| crystal | case | functional | remark | 14N isotropic hyperfine interaction at the main spin-bearing atom, charge state -2 [MHz] |
|---|---|---|---|---|
| V_Al near the interface of coherently strained Al0.5Ga0.5N on GaN(0001) | 6.0 Å into Al0.5Ga0.5N from interface 2, N-face GaN (000-1) / Al0.5Ga0.5N, 4-fold N coordination | hybrid DFT (HSE06) | one site in one model; this method missed its lab check | 34.9 |